DFT results

We ran r2SCAN+rVV10 on the band of the skeletal bend at CH bonded to two C and Ru (the higher in wavenumber of 2 such; one mode per cell) at the reacting site after the step Ru(EtCp)2 → C14H17Ru* + H* (Ru(EtCp)2 dissociates at a C-H bond of an ethyl's CH3) on bare Ir(111) (1.0 nm² cell) (remark: not checked against measurements; the product may have lower forms) and found that its infrared intensity (per cell, field normal to the surface) is 0.1 km/mol.
When a Zn atom (bonded to 4 O at 1.88 to 2.06 Å) in amorphous InZnO_x (In/Zn = 1/2) (no defects, quench #4) is calculated with r2SCAN with semicore states (remark: such values missed their lab check; a learned potential made the glass), the quadrupole coupling C_Q of ⁶⁷Zn is -18.1 MHz.
We ran PBE0-D3(BJ)//ωB97X-D3(BJ) on the gas-phase dissociative electron attachment e⁻ + NbF5(OMe2) → NbF4(OMe2)⁻ (as loosely held pieces) + F (remark: not checked against measurements) and found that its thermochemical threshold energy at 0 K is 4.47 eV.
When Al on B's site next to N on B's site in h-BN in P63/mmc (at the measured lattice, charge 0, atom: N with 2 B at 1.40 to 1.41 Å and 1 Al at 1.75 Å, 1.7 Å from the defect) is calculated with PBEsol ΔSCF on r2SCAN geometries (remark: such values missed their lab check), the core-level N 1s binding-energy shift (relative to the perfect crystal) is -1.23 eV.
When Ir on Zn's site in wurtzite ZnO in P63mc (charge 0, spin 3/2, about C3v symmetry, nucleus: O with 3 Zn at 1.96 to 1.97 Å and 1 Ir at 2.15 Å, 2.15 Å from the atom with the most spin, mean of 3 alike) is calculated with HSE, the isotropic ¹⁷O hyperfine coupling a is -21.9 MHz, the axial ¹⁷O hyperfine coupling b (A∥ = a + 2b) is -3.66 MHz, the quadrupole coupling eQVzz/h of ¹⁷O is -1.39 MHz, the field-gradient asymmetry η is 0.00, the net spin on the atom (in its Voronoi cell) is 0.148 electrons and the net s spin on the atom (in its PAW sphere) is 0.008 electrons.
When H2O2 adsorbed on Rh(111) already carrying 3.0 PF3 adsorbates per square nanometre (slab cell with a surface area of 1.01 nm²) is calculated with RPBE//rev-vdW-DF2 (remark: the same calculation in rev-vdW-DF2 missed its lab check on clean surfaces), the adsorption energy (negative if bound) is -0.05 eV.
We ran r2SCAN on HSE06 geometries on a vanadium-for-Zr substitution in monoclinic zirconium dioxide (charge +2, spin 1/2, about C1 symmetry, nucleus: Zr with 7 O at 2.01 to 2.32 Å, 2.15 Å from the atom with the most spin) (remark: hardly checked against measurements for such a metal; a lower, rearranged state exists; the isotropic part lacks core polarization; in a test radical the isotropic part was over 25% off the all-electron value) and found that its axial ⁹¹Zr hyperfine coupling b (A∥ = a + 2b) is 0.50 MHz.
We ran PBEsol on HSE06 geometries on the (Sc_{Mg}–V_{Mg}) defect complex in rocksalt magnesium oxide (charge +1, spin 1, about C2v symmetry, nucleus: Mg with 6 O at 2.06 to 2.12 Å, 2.12 Å from the atom with the most spin) (remark: HSE06, which gave the structure, may spread the hole too far; the isotropic part lacks core polarization) and found that its isotropic ²⁵Mg hyperfine coupling a is 1.75 MHz and its axial ²⁵Mg hyperfine coupling b (A∥ = a + 2b) is 0.08 MHz.
When Fe on Hf's site in HfZrO4 in Pc (net spin 5 μB at charge -1 and 4 μB at charge -2) is calculated with HSE (remark: such energies were too low in their lab check), the vertical emission energy if radiative (electron capture at charge -1) is 1.27 eV and the vertical photoionization energy (electron release from charge -2) is 3.23 eV.
We ran r2SCAN on HSE06 geometries on the (Be_{Al}–Hf_{Al}) defect complex in wurtzite aluminum nitride in P6_3mc (charge -1, spin 1/2, about C1 symmetry, nucleus: Al with 4 N at 1.87 to 1.90 Å, 5.41 Å from the atom with the most spin) and found that its quadrupole coupling eQVzz/h of ²⁷Al is 2.09 MHz and its net spin on the atom (in its Voronoi cell) is 0.007 electrons.
We ran transition-state theory on RPBE with r2SCAN+rVV10's prefactor on a single Mg adatom at a type-A step edge (square microfacet) of Au(111) (remark: the same calculation in r2SCAN+rVV10 missed its lab check on barriers; the adatom is metastable, as it's lower once it enters or rearranges the surface) and found that its rate per path of hopping on the terrace (25 °C) is 7.9e+10 s⁻¹.
We ran PBE0-D3(BJ)//ωB97X-D3(BJ) on the gas-phase protolysis Ru(CH3)Cp(CO)2 + HI → Ru(CH3)I(CO)2 + CpH (remark: the same calculation in ωB97M-V missed its lab check on transition metals' reaction enthalpies) and found that its reaction enthalpy at 298 K is 90.0 kJ/mol.
We ran r²SCAN on the Pd_{Ga} defect in CuAu-I ordered In0.5Ga0.5As in P-4m2 (M_tot = 0 μ_B at q = +1, M_tot = 1 μ_B at q = 0) (remark: such energies were too low in their lab check) and found that its vertical emission energy if radiative (electron capture at charge +1) is 0.22 eV and its vertical photoionization energy (hole release from charge +1) is 0.08 eV.
When the reaction Mg-O + NH3 → Mg-NH2 + H-O of one molecule with one Mg-O bond in MgSiO3 (amorphous) (for cleavage of one typical Mg–O bond of length 2.19 Å, Mg center bound to 6 O, departing O bound to 1 Si and 3 Mg, angles at O of 90°, 90° and 99° to the bond) is calculated with r2SCAN+rVV10 (remark: barely checked against measurements; a learned potential made the glass; other bonds change too; probably about 0.2 eV too low, to judge by coupled cluster on molecules; the search is unsure in glasses with a metal; includes the molecule's move from another atom, where it may react more easily; leaves out any barrier to the bond's final parting; a higher saddle may lie on the way), the activation barrier (from the molecule's lowest state beside the bond) is 2.90 eV.
When O_i near the SiO2/Si(001) interface at a biaxial strain of ε = −1.5% (0.1 Å into Si from interface 1, 2 Si bonds at q = 0, 2 Si bonds at q = -2) is calculated with HISS (remark: one site in one model; its rebonding leaves an atom further out short of a bond; the same calculation in HSE06 missed its lab check), the effective correlation energy U (charge -1) is -2.74 eV.
When a W atom (in F4W; bonded to 4 F, and to 3 O of the surface) of the adsorbed product of the step WF5* → WF4* + F* (earlier: WF6 dissociates at its bond to F) on bare α-Al2O3(0001) (coverage 0.73 per nm²) is calculated with r2SCAN on r2SCAN+rVV10 geometries (remark: the product may have lower forms; less sure, as electrons probably drifted into a level that the hole pulls down), the Bader charge of W (with the core hole, counting its charge) is 2.93 e and the adsorbate's gain of Bader electrons with the core hole (which overstates the charge transfer) is 0.85.